gas-phase dissociation CoCp(C2Me2) → CoCp + MeC≡CMe, C2Me2: 2-butyne
functional: r²SCAN-D4//ωB97X-D3(BJ)
remark: not checked against measurements; a ground state's spin is unsure
BDE at 0 K: 2.47 eV

gas-phase dissociation Ti(C5Me5)H3 → Ti(C5Me5)H2 + H
functional: r²SCAN-D4//ωB97X-D3(BJ)
remark: not checked against measurements
BDE at 0 K: 2.56 eV

gas-phase dissociation CoFCl(tmeda) → CoF(tmeda) + Cl, tmeda: tetramethylethylenediamine
functional: B2GP-PLYP-D3(BJ)//ωB97X-D3(BJ)
remark: not checked against measurements; spin-contaminated
BDE at 0 K: 4.77 eV

the gas-phase dissociation SbMe2(OiPr) → SbMe(OiPr) + CH3
functional: ωB97M-V//ωB97X-D3(BJ)
remark: not checked against measurements
BDE at 0 K: 2.51 eV